Computed values

DFT-PBEsol run on LiPt₃ in No. 221, at the lattice parameters of ErPt₃ finished: mean nearest-neighbour distance = 2.861 Å, average distance from the Li site to its 12 nearest neighbors = 2.861 Å
DFT-r2SCAN run on LiAgVF₆ in No. 149, at the lattice parameters of NaLiVF₆ finished: mean nearest-neighbour distance = 1.922 Å, average distance from the Ag site to its 6 nearest neighbors = 2.276 Å